DFT results

PBE run on ordered Si₀.₅Ge₀.₅ (space group R-3m, #166) finished: a-axis lattice constant = 3.960 angstrom, cell length c = 19.38 angstrom, D_calc = 3.813 g cm⁻³, average distance from each atom to its closest neighbor = 2.392 angstrom
rev-vdW-DF2 run on Mn₂SbP₂ (space group P6₃/mmc, #194) finished: mean atomic volume = 15.6 A^3/atom
PW91 run on GeBi2Te4, sheet finished: calculated minimum direct energy gap = 1.185 eV
AM05 run on cubic perovskite YAlO3 (space group Pm-3m) finished: electron effective mass = 0.44 m₀
LDA run on PbSiAs₂ (space group P3m1, #156) finished: a-axis lattice constant = 4.336 angstrom, cell length c = 6.398 angstrom, D_calc = 6.140 g cm⁻³, average distance from each atom to its closest neighbor = 2.506 angstrom
PBE run on Mn₃Ga (space group Pm-3n, #223) finished: net spin moment = 0.20 μB per atom; vs experimental value: Mn3Ga (D0_22, I4/mmm): saturation moment per atom = 0.1 μB
r2SCAN run on double perovskite Ba₂ScSbO₆ finished: formation energy = -2.96 eV per atom
PBEsol run on ZnLiAl (space group P4mm, #99) finished: mean atomic volume = 16.6 A^3/atom